compound  functional  remark  energy of a form that breaks surface bonds, relative to the lowest intact form [eV]
titanium cluster (n = 3) on a monolayer MoSe₂ support  r2SCAN+rVV10  this method missed its lab check; reactions weren't searched for, so a lower one may exist  -3.09